{"formula": "MgHgS2", "sg": "P4/mmm", "case": "(110) surface, 13.6 Å film", "xc": "DFT-LDA", "remark": "doubtful: it includes the strain energy of another functional's geometry", "surface energy [J/m²]": 0.6}
{"formula": "Y2Sc2Si3", "sg": "P-6m2", "xc": "DFT (r2SCAN)", "lowest optical phonon at the zone centre (negative if imaginary) [cm⁻¹]": 44.91}
{"formula": "NaCl-type CaTe", "case": "neutral native Ca interstitial (Ca_i), 32-atom host supercell, Te-rich regime", "xc": "MACE-MPA-0 (machine-learned potential)", "defect formation energy [eV]": 5.9}
{"formula": "As2GaIn2Sb(100) surface", "sg": "Imm2, #44", "case": "slab thickness = 8.6 Å", "xc": "DFT (r2SCAN)", "mean distance to the nearest neighbour [Å]": 2.548, "distance between the film's outermost nuclei [Å]": 7.240, "shortest distance between two atoms [Å]": 2.422}